Calculated properties

PBEsol on HSE06 geometries predicts that Bi on Si's site next to C on Si's site in diamond cubic Si (space group Fd-3m) (charge 0, spin 1/2, about C3v symmetry) has a sum of Bi atomic spin populations of 0.08 electrons, a sum of C atomic spin populations of 0.21 electrons and a sum of Si atomic spin populations of 0.71 electrons.